Computed values

When LaBiO4 (space group P21/c) is calculated with r2SCAN with spin–orbit coupling (remark: The undoped crystal's own electrons and holes change the coefficient by 10 μV/K or more up to 10¹⁸ per cm³ at 900 K, and the second set's often at heavier doping and lower temperature too. Those values hang on the gap, and on giving electrons and holes the same relaxation time. r2SCAN usually makes a gap too narrow. HSE06 gives these bands a gap of 2.23 eV), the intrinsic thermopower at 900 K is -682 uV/K.